Calculated properties

4H-SiC in P63mc, P on C's site next to a vacancy of C, 4H polytype, charge 0, spin 1/2, on the hexagonal site of C and the quasi-cubic site of C, about Cs symmetry
functional: r2SCAN on HSE06 geometries
remark: this charge is never the stable one
net spin on all the C atoms: 0.32 electrons
net spin on all the P atoms: 0.01 electrons
net spin on all the Si atoms: 0.68 electrons